[rev-vdW-DF2//r2SCAN+rVV10] bulk Sc2O3 (space group Ia-3), etch reaction 1/2 Sc2O3(s) + 3 CH3OH(g) → Sc(OCH3)3(g) + 1.5 H2O(g) (remark: only r2SCAN+rVV10 has a lab check's verdict): overall reaction energy, normalized per atom removed = 2.41 eV
[transition-state theory on r2SCAN+rVV10] a-SiO_x with x = 1.5 (simulation cell: Si44O66), reaction Si-O + H2 → Si-H + H-O of one molecule with one Si-O bond, at one 1.63 Å bond picked as typical, with the attacked Si bonded to 3 O and 1 Si, and the leaving O to 2 Si at an angle of 146° to the bond (remark: not checked against measurements; the glass is a bond-switching model; may be several orders of magnitude too high; no tunnelling or back reaction): base-10 logarithm of the unimolecular rate constant in s⁻¹ for reaction of the pre-reactive complex at 25 °C = -38.5, decadic logarithm of the rate in s⁻¹, normalised per bond, with the dissolved molecules in equilibrium with 1 bar of gas at 25 °C = -41.4